compound, symmetry, case, functional, remark, result
K2Cr2B2O7, P1, -, DFT-r2SCAN, -, largest atomic spin magnetic moment 2.950 μ_B
trigonal Ga3PAsSb, #156, "P3m1-ordered, unlike-pair fraction 8%", r²SCAN-L, doubtful: it includes the strain energy of another functional's geometry, energy relative to the P3m1 ordering with 33% unlike pairs -1.059 meV atom⁻¹
Sb4Se2S3, C2/c, -, rev-vdW-DF2, -, strong-absorption onset (α = 10 μm⁻¹) 1.272 eV; reflectance at 589 nm 42.85 %; real refractive index (589 nm) 3.806; real refractive index (193 nm) 1.315; extinction coefficient k at 193 nm 1.642
rhombohedral Pt2SSeTe2, #160, -, r²SCAN+rVV10, -, crystal density 9.216 g/cm^3; average distance from each atom to its closest neighbor 2.615 angstrom; unit-cell parameter a 3.792 angstrom; c-axis lattice parameter 32.83 angstrom; first-shell ⟨d⟩ at the Pt site 2.618 angstrom
trigonal ScIn5B2N8, #156, -, TM, -, V/N 13 Å3/atom
Ti4Cu3, I4/mmm, -, MACE-MPA-0 (machine-learned potential), -, bulk modulus 135 GPa
rhombohedral Hg2SSe, #160, "R3m-ordered, unlike-pair fraction 12%", PET-OMat-S (machine-learned potential), -, V/N 29 Å3/atom
ZrTiFe2Ir2Ga2, I-4, -, PET-OMat-S (machine-learned potential), -, V/N 14 Å3/atom
cubic Si3As4, #215, -3% [111] uniaxial strain, DFT-PBEsol, -, "E(ε) − E(0) 7.642 meV atom⁻¹; σ (uniaxial, tension positive) -3.839 GPa"
orthorhombic MgRuIn, #38, -3.6% equibiaxial strain in (001), DFT-PBEsol, "doubtful: the average over energy may be far from the value at the Fermi level itself, and can even change the other way", DOS within ~0.2 eV of EF 0.480 states/eV per atom
hexagonal Cu2Ag, #194, -, MS-PBEl, -, ΔHf 0.2 eV atom⁻¹
rhombohedral Ga2S2Te, #166, -2% equibiaxial strain in (0001), TM, -, DOS within ~0.2 eV of EF 0.234 states/eV per atom
inverse Heusler Mn2CoSi, -, -, WC, -, ΔHf -0.4 eV atom⁻¹
MgZn5S6, C222, "-3% uniaxial strain along [001], other dimensions held", DFT-PBEsol, -, strong-absorption onset (α = 10 μm⁻¹) 3.778 eV; reflectance at 589 nm 20.59 %; real refractive index (589 nm) 2.661; extinction coefficient k at 589 nm 0.001; real refractive index (193 nm) 2.372; extinction coefficient k at 193 nm 2.198
tetragonal ditantalum silicide, #140, -1.6% [100] uniaxial strain, DFT-PBEsol, -, V/N 16 Å3/atom
orthorhombic AuRhGeS4, #74, -1.5% equibiaxial strain in (100), DFT-HSE06, -, distance from Au to its farthest first-shell neighbor 2.443 angstrom; out-of-plane strain normal to (100) 1.318 %